At the a collision-limit estimate on r²SCAN-D4//PBE0-D3(BJ) level, the gas-phase reaction ZnHBr → ZnH + Br (remark: not checked against measurements) shows a log₁₀ of the upper-bound high-pressure-limit rate coefficient in s⁻¹ at 200 °C of -27.6, a log₁₀ of the upper-bound high-pressure-limit rate coefficient in s⁻¹ at 300 °C of -20.0 and a log₁₀ of the upper-bound high-pressure-limit rate coefficient in s⁻¹ at 400 °C of -14.7.

According to a collision-limit estimate on ωB97M-V//PBE0-D3(BJ), the gas-phase reaction CI3 → CI2 + I (remark: not checked against measurements) has a log₁₀ of the upper-bound high-pressure-limit rate coefficient in s⁻¹ at 200 °C of -3.8, a log₁₀ of the upper-bound high-pressure-limit rate coefficient in s⁻¹ at 300 °C of -0.3 and a log₁₀ of the upper-bound high-pressure-limit rate coefficient in s⁻¹ at 400 °C of 2.2.

According to a collision-limit estimate on ωB97M-V//PBE0-D3(BJ), the gas-phase reaction SnCl3(StBu) → SnCl3 + StBu (remark: not checked against measurements) has a log₁₀ of the upper-bound high-pressure-limit rate coefficient in s⁻¹ at 200 °C of -11.1, a log₁₀ of the upper-bound high-pressure-limit rate coefficient in s⁻¹ at 300 °C of -5.7 and a log₁₀ of the upper-bound high-pressure-limit rate coefficient in s⁻¹ at 400 °C of -2.0.

According to a collision-limit estimate on PBE0-D3(BJ), the gas-phase reaction GeMe3(acac) → GeMe3 + acac (acac: acetylacetonato) (remark: not checked against measurements) has a log₁₀ of the upper-bound high-pressure-limit rate coefficient in s⁻¹ at 200 °C of -14.4, a log₁₀ of the upper-bound high-pressure-limit rate coefficient in s⁻¹ at 300 °C of -8.4 and a log₁₀ of the upper-bound high-pressure-limit rate coefficient in s⁻¹ at 400 °C of -4.1.

According to a collision-limit estimate on ωB97M(2)//PBE0-D3(BJ), the gas-phase reaction CaCl2 → CaCl + Cl (remark: not checked against measurements) has a log₁₀ of the upper-bound high-pressure-limit rate coefficient in s⁻¹ at 200 °C of -35.5, a log₁₀ of the upper-bound high-pressure-limit rate coefficient in s⁻¹ at 300 °C of -26.5 and a log₁₀ of the upper-bound high-pressure-limit rate coefficient in s⁻¹ at 400 °C of -20.1.

According to a collision-limit estimate on r²SCAN-D4//PBE0-D3(BJ), the gas-phase reaction AlMe2(OAc) → AlMe2 + OAc (remark: not checked against measurements) has a log₁₀ of the upper-bound high-pressure-limit rate coefficient in s⁻¹ at 200 °C of -40.4, a log₁₀ of the upper-bound high-pressure-limit rate coefficient in s⁻¹ at 300 °C of -30.0 and a log₁₀ of the upper-bound high-pressure-limit rate coefficient in s⁻¹ at 400 °C of -22.6.

At the a collision-limit estimate on ωB97M(2)//PBE0-D3(BJ) level, the gas-phase reaction Mn(thd)2 → Mn(thd) + thd (thd: 2,2,6,6-tetramethyl-3,5-heptanedionato) (remark: not checked against measurements) shows a log₁₀ of the upper-bound high-pressure-limit rate coefficient in s⁻¹ at 200 °C of -28.0, a log₁₀ of the upper-bound high-pressure-limit rate coefficient in s⁻¹ at 300 °C of -19.3 and a log₁₀ of the upper-bound high-pressure-limit rate coefficient in s⁻¹ at 400 °C of -13.2.

According to a collision-limit estimate on CCSD(T)//PBE0-D3(BJ), the gas-phase reaction [InCl2(NMe2)]2 → 2 InCl2(NMe2) (remark: not checked against measurements) has a log₁₀ of the upper-bound high-pressure-limit rate coefficient in s⁻¹ at 200 °C of -7.8, a log₁₀ of the upper-bound high-pressure-limit rate coefficient in s⁻¹ at 300 °C of -2.9 and a log₁₀ of the upper-bound high-pressure-limit rate coefficient in s⁻¹ at 400 °C of 0.5.

At the a collision-limit estimate on CCSD(T)//PBE0-D3(BJ) level, the gas-phase reaction SeClI → SeCl + I (remark: not checked against measurements; spin-orbit coupling is treated only roughly) shows a log₁₀ of the upper-bound high-pressure-limit rate coefficient in s⁻¹ at 200 °C of -1.6, a log₁₀ of the upper-bound high-pressure-limit rate coefficient in s⁻¹ at 300 °C of 1.3 and a log₁₀ of the upper-bound high-pressure-limit rate coefficient in s⁻¹ at 400 °C of 3.4.

At the a collision-limit estimate on PBE0-D3(BJ) level, the gas-phase reaction TiCl3(NEt2) → TiCl2(NEt2) + Cl (remark: not checked against measurements) shows a log₁₀ of the upper-bound high-pressure-limit rate coefficient in s⁻¹ at 200 °C of -27.0, a log₁₀ of the upper-bound high-pressure-limit rate coefficient in s⁻¹ at 300 °C of -19.3 and a log₁₀ of the upper-bound high-pressure-limit rate coefficient in s⁻¹ at 400 °C of -14.0.

According to a collision-limit estimate on r²SCAN-D4//PBE0-D3(BJ), the gas-phase reaction GaH3(SMe2) → GaH3 + Me2S (remark: not checked against measurements) has a log₁₀ of the upper-bound high-pressure-limit rate coefficient in s⁻¹ at 200 °C of 7.6, a log₁₀ of the upper-bound high-pressure-limit rate coefficient in s⁻¹ at 300 °C of 9.2 and a log₁₀ of the upper-bound high-pressure-limit rate coefficient in s⁻¹ at 400 °C of 10.3.

At the a collision-limit estimate on ωB97M(2)//PBE0-D3(BJ) level, the gas-phase reaction SiMe3I → SiMe2I + Me (remark: not checked against measurements) shows a log₁₀ of the upper-bound high-pressure-limit rate coefficient in s⁻¹ at 200 °C of -23.7, a log₁₀ of the upper-bound high-pressure-limit rate coefficient in s⁻¹ at 300 °C of -16.3 and a log₁₀ of the upper-bound high-pressure-limit rate coefficient in s⁻¹ at 400 °C of -11.0.

At the a collision-limit estimate on PBE0-D3(BJ) level, the gas-phase reaction SiH3(OMe) → SiH2(OMe) + H (remark: not checked against measurements) shows a log₁₀ of the upper-bound high-pressure-limit rate coefficient in s⁻¹ at 200 °C of -23.3, a log₁₀ of the upper-bound high-pressure-limit rate coefficient in s⁻¹ at 300 °C of -16.3 and a log₁₀ of the upper-bound high-pressure-limit rate coefficient in s⁻¹ at 400 °C of -11.3.

According to a collision-limit estimate on ωB97M(2)//PBE0-D3(BJ), the gas-phase reaction SiH3(CF3) → SiH2(CF3) + H (remark: not checked against measurements) has a log₁₀ of the upper-bound high-pressure-limit rate coefficient in s⁻¹ at 200 °C of -25.9, a log₁₀ of the upper-bound high-pressure-limit rate coefficient in s⁻¹ at 300 °C of -18.4 and a log₁₀ of the upper-bound high-pressure-limit rate coefficient in s⁻¹ at 400 °C of -13.1.

According to a collision-limit estimate on ωB97M-V//PBE0-D3(BJ), the gas-phase reaction Fe(acnac)2 → Fe(acnac) + acnac (acnac: 4-methylamino-3-penten-2-onato) (remark: not checked against measurements; a ground state's spin is unsure) has a log₁₀ of the upper-bound high-pressure-limit rate coefficient in s⁻¹ at 200 °C of -28.9, a log₁₀ of the upper-bound high-pressure-limit rate coefficient in s⁻¹ at 300 °C of -20.3 and a log₁₀ of the upper-bound high-pressure-limit rate coefficient in s⁻¹ at 400 °C of -14.2.

According to a collision-limit estimate on PBE0-D3(BJ), the gas-phase reaction [AlCl2(OAc)]2 → 2 AlCl2(OAc) (remark: not checked against measurements) has a log₁₀ of the upper-bound high-pressure-limit rate coefficient in s⁻¹ at 200 °C of 3.4, a log₁₀ of the upper-bound high-pressure-limit rate coefficient in s⁻¹ at 300 °C of 6.3 and a log₁₀ of the upper-bound high-pressure-limit rate coefficient in s⁻¹ at 400 °C of 8.3.

According to a collision-limit estimate on r²SCAN-D4//PBE0-D3(BJ), the gas-phase reaction AsH2(NiPr2) → AsH2 + NiPr2 (remark: not checked against measurements) has a log₁₀ of the upper-bound high-pressure-limit rate coefficient in s⁻¹ at 200 °C of -1.5, a log₁₀ of the upper-bound high-pressure-limit rate coefficient in s⁻¹ at 300 °C of 2.1 and a log₁₀ of the upper-bound high-pressure-limit rate coefficient in s⁻¹ at 400 °C of 4.5.

According to a collision-limit estimate on ωB97M(2)//PBE0-D3(BJ), the gas-phase reaction ZnMe(OMe) → Zn(OMe) + Me (remark: not checked against measurements) has a log₁₀ of the upper-bound high-pressure-limit rate coefficient in s⁻¹ at 200 °C of -17.6, a log₁₀ of the upper-bound high-pressure-limit rate coefficient in s⁻¹ at 300 °C of -11.4 and a log₁₀ of the upper-bound high-pressure-limit rate coefficient in s⁻¹ at 400 °C of -7.1.

At the a collision-limit estimate on ωB97M(2)//PBE0-D3(BJ) level, the gas-phase reaction BCl(OH)2 → BCl(OH) + OH (remark: not checked against measurements) shows a log₁₀ of the upper-bound high-pressure-limit rate coefficient in s⁻¹ at 200 °C of -49.2, a log₁₀ of the upper-bound high-pressure-limit rate coefficient in s⁻¹ at 300 °C of -37.3 and a log₁₀ of the upper-bound high-pressure-limit rate coefficient in s⁻¹ at 400 °C of -29.0.

According to a collision-limit estimate on PBE0-D3(BJ), the gas-phase reaction PBr2 → PBr + Br (remark: not checked against measurements) has a log₁₀ of the upper-bound high-pressure-limit rate coefficient in s⁻¹ at 200 °C of -13.9, a log₁₀ of the upper-bound high-pressure-limit rate coefficient in s⁻¹ at 300 °C of -8.7 and a log₁₀ of the upper-bound high-pressure-limit rate coefficient in s⁻¹ at 400 °C of -5.1.

According to a collision-limit estimate on PBE0-D3(BJ), the gas-phase reaction GaMe2(Me-amd) → GaMe(Me-amd) + Me (Me-amd: N,N'-dimethylacetamidinato) (remark: not checked against measurements) has a log₁₀ of the upper-bound high-pressure-limit rate coefficient in s⁻¹ at 200 °C of -16.2, a log₁₀ of the upper-bound high-pressure-limit rate coefficient in s⁻¹ at 300 °C of -10.2 and a log₁₀ of the upper-bound high-pressure-limit rate coefficient in s⁻¹ at 400 °C of -5.9.

At the a collision-limit estimate on ωB97M(2)//PBE0-D3(BJ) level, the gas-phase reaction Hf(NMe2)3(OSiH3) → Hf(NMe2)2(OSiH3) + NMe2 (remark: not checked against measurements) shows a log₁₀ of the upper-bound high-pressure-limit rate coefficient in s⁻¹ at 200 °C of -23.6, a log₁₀ of the upper-bound high-pressure-limit rate coefficient in s⁻¹ at 300 °C of -15.9 and a log₁₀ of the upper-bound high-pressure-limit rate coefficient in s⁻¹ at 400 °C of -10.6.

At the a collision-limit estimate on PBE0-D3(BJ) level, the gas-phase reaction Mg(OH)2 → Mg(OH) + OH (remark: not checked against measurements) shows a log₁₀ of the upper-bound high-pressure-limit rate coefficient in s⁻¹ at 200 °C of -30.2, a log₁₀ of the upper-bound high-pressure-limit rate coefficient in s⁻¹ at 300 °C of -22.0 and a log₁₀ of the upper-bound high-pressure-limit rate coefficient in s⁻¹ at 400 °C of -16.2.

At the a collision-limit estimate on PBE0-D3(BJ) level, the gas-phase reaction Si(OH)(OMe)3 → Si(OMe)3 + OH (remark: not checked against measurements) shows a log₁₀ of the upper-bound high-pressure-limit rate coefficient in s⁻¹ at 200 °C of -42.5, a log₁₀ of the upper-bound high-pressure-limit rate coefficient in s⁻¹ at 300 °C of -31.9 and a log₁₀ of the upper-bound high-pressure-limit rate coefficient in s⁻¹ at 400 °C of -24.5.